Task: estimate the DFT-HSE06 result for a neutral B monovacancy (VB) (next to 2 B and 8 Fe) in B4CoFe6Mn (Cmm2, No. 35) (36-atom cell).
Answer: density of electronic states g(E) within roughly 0.4 eV on either side of the Fermi level 0.286 states/eV per atom, spin polarization near the Fermi level -32.46 %, M_tot per cell 61.76 μ_B and max. atomic spin moment m_s 3.267 μ_B

Q: What does DFT (LDA) give for Tl substituting for Cd (TlCd) (site 5 of 5) in Cd5S8Te2Zn5 (P1, No. 1) (1 in 10) (remark: doubtful)?
A: The M_tot per cell is 0.333 μ_B and the max. atomic spin moment m_s is 0.087 μ_B.

Task: estimate the DFT-HSE06 result for Be2CdSe3 (Cc).
Answer: mean interatomic distance between beryllium and its 4 nearest neighbouring atoms 2.259 Å

Task: estimate the BEEF-vdW result for Pd2Sn (P-62m, No. 189) (remark: doubtful).
Answer: density of electronic states g(E) within roughly 0.2 eV on either side of the Fermi level 0.290 states/eV per atom

Task: estimate the PBEsol+D3(BJ) result for the (11-20) facet of Bi2Sb2Te3 (R-3m, No. 166) (6.6 Å film).
Answer: work function φ 4.52 eV

Task: estimate the PET-OMat-S (machine-learned potential) result for the (110) surface of Sc4CoNi3 (P4/mmm) (8.8 Å film).
Answer: γ_surf 1.26 J m-2

Task: estimate the optPBE-vdW result for Ag3Sr7 (P63mc, No. 186).
Answer: density of electronic states g(E) within roughly 0.4 eV on either side of the Fermi level 0.878 states/eV per atom

Q: What does DFT-r2SCAN give for the (100) facet of MgSnSr (Pnma, No. 62) (12.1 Å film)?
A: The work function φ is 4.21 eV.

Q: What does r2SCAN+SOC give for RuZn3Zr2 (R-3m, No. 166)?
A: The density of electronic states g(E) within roughly 0.4 eV on either side of the Fermi level is 0.831 states/eV per atom.

Q: What does HSE12s give for Ni substituting for Cu (NiCu) in Al3Co2Cu (P4/mmm, No. 123) (1 in 4)?
A: The density of electronic states g(E) within roughly 0.4 eV on either side of the Fermi level is 0.195 states/eV per atom.

Q: What does PET-MAD-S 1.6 (machine-learned potential) give for Au3Ga2Y (C2/m, No. 12)?
A: The formation energy is -0.57 eV per atom.

Q: What does r2SCAN+rVV10 give for Mn substituting for Cu (MnCu) (site 1 of 2) in AlCu2InS3Se (P1, No. 1) (1 in 8)?
A: The M_tot per cell is 4.056 μ_B and the max. atomic spin moment m_s is 4.101 μ_B.